DFT results

formula  space group  system  expt.  theory  remark  calculated energy band gap [eV]
cotunnite (PbCl2)  Pnma  -  band gap = 4.88 eV (orthorhombic, 298 K)  DSH  -  5.6
BiInSn  #62  under biaxial strain of +0.5% in the (010) plane  -  PBEsol  -  0.0
AlInO₃  #161  under biaxial strain of -1% in the (101̄0) plane  -  HSEsol  -  4.1
K2TaNbO6  Fm-3m  -  KTa0.5Nb0.5O3 (alloy): band gap = 3.6 eV  evGW0@r2SCAN  -  3.2
AsFO  #9  under biaxial strain of +1% in the (100) plane  -  PBEsol+D3  -  4.2
Pt₂Si₂Sn  #194  -  -  BEEF-vdW  -  0.0
CF3I  Cmce  at 0.5 GPa  -  r2SCAN+rVV10  -  3.6
NpCo2  Fd-3m  -  -  HSE12s  -  0.0
Al₃As₂GaP₂  #35  -  -  HSE06  -  1.9
Ge₂HfO₈Zr  #12  -  -  revTPSS  -  1.6
C₂Hf₃N₂Nb  #160  at the lattice parameters of Ti₃NbC₂N₂  -  HSE06  -  0.0
Br₅Cs₂IMo  #107  (001) biaxial strain, ε∥ = -2.25%, ε⊥ = 0  -  HSE06  doubtful: the run may have ended in a false, metastable or unconverged electronic or spin state  0.0